DFT results

GaFeCaO4 (space group Cmcm, No. 63) by hybrid DFT (HSE06) -> computed largest energy gap near the Fermi level 4.155 eV, computed ε(lowest unoccupied) − ε(highest occupied) 4.155 eV, largest on-site spin moment 3.963 μ_B
AgPd2Sc2 (space group P4/mbm, No. 127), nickel substituting for palladium (Ni_Pd), 1 in 12 by PET-OMat-S (machine-learned potential) -> substitution energy 0.7 eV
RbBr2Cl (space group Cm), (010) surface, 5.1 Å film by hybrid DFT (HSE06) -> computed minimum direct band gap 3.681 eV
Ni2Nb (space group Cmcm, No. 63), (110)-oriented surface, 7.7 Å film by hybrid DFT (HSE06) (remark: doubtful: it includes the strain energy of another functional's geometry) -> surface formation energy 2.3 J/m2
HgPF6Br (space group P1, No. 1), ultrathin sheet, 1 layer by r²SCAN+D3(BJ) (remark: doubtful) -> ionization potential (IP) 10.2 eV
ordered SrMg0.8Zn0.2 (space group P4/mmm, No. 123) by DFT (r2SCAN) (remark: doubtful: it includes the strain energy of another functional's geometry) -> E_form -0.1 eV/atom
Ga5Ba (space group P6/mmm, No. 191), (10-10)-oriented surface, 7.9 Å film by DFT-PBEsol -> workfunction 4.0 eV
hexagonal perovskite NiBaO3, calcium substituting for barium (Ca_Ba), 1 in 6 by hybrid DFT (HSE06) -> computed largest energy gap near the Fermi level 3.266 eV, computed ε(lowest unoccupied) − ε(highest occupied) 3.266 eV